Calculated properties

HSE06 hybrid DFT predicts that In2HgSiTe4 (space group I-42m, tetragonal) has a formation energy from the elements of -0.19 eV atom⁻¹.

r2SCAN+rVV10 predicts that CoS (space group P-3m1, trigonal) has a formation energy from the elements of -0.35 eV atom⁻¹. As measured, CoS (P63/mmc) has a formation enthalpy of -82.8 kJ/mol, or -0.429 eV/atom.

r2SCANh predicts that CdNaCsTe2 (space group Cccm, orthorhombic) has a formation energy from the elements of -1.07 eV atom⁻¹.

r2SCAN meta-GGA gives PdNaKTe2 (space group Imm2, orthorhombic) a formation energy from the elements of -0.86 eV atom⁻¹.